r²SCAN+rVV10 gives monoclinic KUOS<sub>2</sub> in No. 11 an energy above hull (E<sub>hull</sub>) of 60 meV per atom, a cohesion energy of 5.31 eV atom⁻¹, a mass density of 4.78 g/cm³ and a heat of formation with spin-orbit effects included of -2.143 eV atom⁻¹.